formula & case & theory & F-H bond length in the molecule [Å] & enlargement of the opening, measured as the mean in-plane movement of the guest's nearest neighbours away from it [Å] & displacement of the most displaced sheet atom [Å] & strain energy of the sheet [eV] & total magnetic moment [μ_B] \\
\hline
single HF molecule on freestanding graphene with a pore formed by removing two fused rings (ten carbons) and capping each of the 8 edge atoms with one H & at the penetration transition state & r2SCAN+rVV10 & 0.935 & 0.05 & 0.72 & 0.05 & 0.00 \\